First-principles data

formula & system & theory & remark & N–H interatomic distance, q = 0 [Å] & harmonic N-H stretch frequency at charge 0 [cm-1] & anharmonic N–H stretching frequency, charge state 0 [cm-1] & harmonic N-D stretching-mode wavenumber in the 0 charge state [cm-1] & ν_anh(N-D), charge 0 [cm-1] \\
\hline
V_O+NH defect near the interface of a-Al2O3 on β-Ga2O3(-201) & 1.1 Å from interface 1 on the β-Ga2O3 side & r²SCAN & one site in one model; this method missed its lab check & 1.022 & 3305 & 3089 & 2415 & 2300 \\